Computed values

[HSE06] SrMgAg (P4/nmm): computed bandgap = 0.00 eV